DFT results

the reaction AlHCl2* → AlCl2* + H* on Ni(111)
functional: RPBE//rev-vdW-DF2
remark: this method puts whole depositions too far uphill
reaction energy (each species adsorbed separately): -0.99 eV

the reaction CH2N(CH)CHC* → CH2N(C)CHC* + H* on Ni-terminated δ-Ni2Si(100) (axes b < a < c)
functional: RPBE//rev-vdW-DF2
remark: not checked against measurements
reaction energy (each species adsorbed separately): 0.41 eV

TiI(ads) → Ti(ads) + I(ads) on mixed Si/Ti-terminated Ti<sub>5</sub>Si<sub>3</sub>(0001)
functional: r²SCAN+rVV10//rev-vdW-DF2
remark: this method puts whole depositions too far uphill; run without spin, with rev-vdW-DF2's change with spin added; the program warned about an electronic state
reaction energy (each species adsorbed separately): -0.40 eV

surface reaction CH<sub>3</sub>C(C)CH<sub>3</sub>_ads → CH<sub>3</sub>C(C)CH<sub>2</sub>_ads + H_ads on single-crystal Ru(10-11)
functional: rev-vdW-DF2
remark: not checked against measurements
reaction energy (each species adsorbed separately): -0.50 eV

elementary step CH<sub>2</sub>CHCHCH<sub>2</sub>* + O* → CH<sub>2</sub>CHCCH<sub>2</sub>* + OH* on Mo(110)
functional: RPBE//rev-vdW-DF2
remark: not checked against measurements
reaction energy (each species adsorbed separately): 0.57 eV

the reaction Co(cyclo[C(CHCH3)CHCHCHCH])* → Co* + cyclo[C(CHCH3)CHCHCHCH]* on Al/Co-terminated CoAl(110)
functional: r²SCAN+rVV10//rev-vdW-DF2
remark: this method puts whole depositions too far uphill; the energy of spin polarization is rev-vdW-DF2's; the program warned about an electronic state; the slab's lower magnetic state isn't used
reaction energy (each species adsorbed separately): 0.73 eV

amorphous Al<sub>2</sub>O<sub>3</sub> with 7.2 OH/nm², reaction [C8H17S]* + Mo(CO)6 → [C8H17S]Mo(CO)5* + CO at a full inhibitor layer of 1-octanethiol (bound by OctSH + OH* → C8H17S* + H2O; 4.5 per nm²), supercell area of 1.11 nm²
functional: r²SCAN+rVV10
remark: not checked against measurements; one patch of a glass that a learned potential made; the slab has a lower form
reaction energy (from the separated reactants to the adsorbed products): 1.98 eV

fully OH-covered 4H-SiC(0001) with one OH on each top Si site, reaction O-H* + MoO2Cl2 → O-MoOCl2(OH)*, supercell area of 0.98 nm²
functional: optB88-vdW//r²SCAN+rVV10
remark: not checked against measurements; on the hexagonally stacked one of this polytype's two terraces
reaction energy (from the separated reactants to the adsorbed products): -0.18 eV

the reaction MoO(NH2)Cl* → MoO(NH)Cl* + H* on Mo/N-terminated β-Mo2N(001)
functional: optB88-vdW//rev-vdW-DF2
remark: this method puts whole depositions too far uphill
reaction energy (each species adsorbed separately): 0.22 eV

otherwise uncovered silicon (001) surface with 2×1 periodicity, reaction SiH3* → SiH2* + H* (decomposition of an adsorbed fragment; the group's H moves to a surface Si atom that is three or more bonds from its site, and its Si atom bonds to a surface Si atom that is two bonds from its site) at the two atoms of one dimer (Ge-SiH3 and Ge-H), surface supercell of 2.36 nm²
functional: r²SCAN+rVV10
remark: not checked against measurements; a bare dimer is flat rather than buckled in some state
reaction energy: -0.72 eV
reaction energy (to the product, at the best site found): -0.94 eV

RhF₆* + AlCl₂* → RhF₅* + AlCl₂F* step on the (110) surface of RhAl with mixed Al/Rh termination
functional: optB88-vdW//rev-vdW-DF2
remark: this method puts whole depositions too far uphill
reaction energy (each species adsorbed separately): -4.08 eV

CCCC* → 2 C2* on the Si-terminated (112) surface of tetragonal WSi<sub>2</sub>
functional: RPBE//rev-vdW-DF2
remark: not checked against measurements
reaction energy (each species adsorbed separately): 0.77 eV